According to r2SCAN+rVV10, RbGdAgTe3 (space group Cmcm) has an average Bader volume per Rb atom of 28.7 Å^3, an average Bader volume per Ag atom of 22.8 Å^3, an average Bader volume per Gd atom of 18.4 Å^3 and an average Bader volume per Te atom of 44.4 Å^3.

At the DFT (r2SCAN) level, tetragonal MgPd<sub>4</sub> (space group I4/m, No. 87) shows an average Bader volume per Mg atom of 5.4 Å^3 and an average Bader volume per Pd atom of 17.6 Å^3.

At the DFT (r2SCAN) level, tetragonal Zr<sub>2</sub>GaBi<sub>3</sub> (space group P-4m2, No. 115) shows an average Bader volume per Zr atom of 16.6 Å^3, an average Bader volume per Ga atom of 20.6 Å^3 and an average Bader volume per Bi atom of 31.0 Å^3.

At the DFT (r2SCAN) level, tetragonal NaEuCr<sub>2</sub>O<sub>8</sub> (space group I-4m2, No. 119) shows an average Bader volume per Na atom of 8.0 Å^3, an average Bader volume per Eu atom of 14.7 Å^3, an average Bader volume per Cr atom of 7.0 Å^3 and an average Bader volume per O atom of 15.9 Å^3.

According to DFT (r2SCAN), tetragonal VPd<sub>14</sub>Pt (space group P4/mmm, No. 123) has an average Bader volume per V atom of 10.0 Å^3, an average Bader volume per Pd atom of 15.1 Å^3 and an average Bader volume per Pt atom of 16.6 Å^3.

According to DFT (r2SCAN), hexagonal CaPtSn (space group P-62m, No. 189) has an average Bader volume per Ca atom of 13.3 Å^3, an average Bader volume per Pt atom of 29.1 Å^3 and an average Bader volume per Sn atom of 23.9 Å^3.

According to r2SCAN+U, tavorite Fe(SO<sub>4</sub>)F (space group P-1, No. 2) has an average Bader volume per Fe atom of 7.4 Å^3, an average Bader volume per S atom of 3.4 Å^3, an average Bader volume per O atom of 15.1 Å^3 and an average Bader volume per F atom of 14.1 Å^3.

At the DFT (r2SCAN) level, rhombohedral BaPd<sub>6</sub>In<sub>12</sub> (space group R-3m, No. 166) shows an average Bader volume per Ba atom of 30.7 Å^3, an average Bader volume per Pd atom of 21.8 Å^3 and an average Bader volume per In atom of 22.0 Å^3.

According to r2SCAN+rVV10, rhombohedral PtSeS (space group R-3m, No. 166) has an average Bader volume per Pt atom of 16.8 Å^3, an average Bader volume per Se atom of 23.5 Å^3 and an average Bader volume per S atom of 22.5 Å^3.

According to r2SCAN+rVV10, monoclinic Ca<sub>5</sub>GaBi<sub>6</sub> (space group C2/m, No. 12) has an average Bader volume per Ca atom of 15.4 Å^3, an average Bader volume per Ga atom of 25.2 Å^3 and an average Bader volume per Bi atom of 41.7 Å^3.

At the DFT (r2SCAN) level, monoclinic Hf<sub>3</sub>Au<sub>4</sub>Al<sub>2</sub> (space group C2/m, No. 12) shows an average Bader volume per Hf atom of 14.5 Å^3, an average Bader volume per Au atom of 25.2 Å^3 and an average Bader volume per Al atom of 8.6 Å^3.

At the DFT (r2SCAN) level, tetragonal La<sub>2</sub>RuIr<sub>3</sub>Sb<sub>4</sub> (space group P-4m2, No. 115) shows an average Bader volume per La atom of 21.9 Å^3, an average Bader volume per Ru atom of 20.5 Å^3, an average Bader volume per Ir atom of 23.9 Å^3 and an average Bader volume per Sb atom of 20.4 Å^3.

According to DFT (r2SCAN), orthorhombic Sc<sub>6</sub>Pd<sub>5</sub>Ga (space group Cmmm, No. 65) has an average Bader volume per Sc atom of 11.1 Å^3, an average Bader volume per Pd atom of 25.4 Å^3 and an average Bader volume per Ga atom of 23.3 Å^3.

According to DFT (r2SCAN), Mg2CoGe2 (space group C2/m) has an average Bader volume per Mg atom of 6.4 Å^3, an average Bader volume per Co atom of 17.0 Å^3 and an average Bader volume per Ge atom of 26.9 Å^3.

According to r2SCAN+rVV10, triclinic C<sub>14</sub>H<sub>18</sub>N<sub>2</sub>O<sub>4</sub> (space group P-1, No. 2) has an average Bader volume per C atom of 8.6 Å^3, an average Bader volume per H atom of 5.3 Å^3, an average Bader volume per O atom of 17.6 Å^3 and an average Bader volume per N atom of 8.7 Å^3.

According to DFT (r2SCAN), orthorhombic MgNiRh (space group Imma, No. 74) has an average Bader volume per Mg atom of 5.7 Å^3, an average Bader volume per Ni atom of 14.9 Å^3 and an average Bader volume per Rh atom of 22.1 Å^3.